Simulation summary

PET-OMat-S (machine-learned potential) predicts that nickel at the gold position (6-fold site) in orthorhombic Au7ZnIn2Sb2 in Fmmm (1 of 14 replaced) has a substitution energy of 0.3 eV.
HSE06 gives oxygen at the carbon position in tetragonal SrMo2Si2C in P4/mmm (1 of 4 replaced) a density of states within about 0.4 eV of the Fermi level of 0.332 states/eV per atom.
HSEsol predicts that orthorhombic La2Fe2CoPtB4 in C222 has a calculated band gap of 0.0 eV.
HSE06 gives a neutral P vacancy (site 3 of 4) in InAl3P4 in R3m (32-atom cell) (remark: doubtful) a net spin moment of the cell of 0.500 μB and a largest spin moment on one atom of 0.038 μB.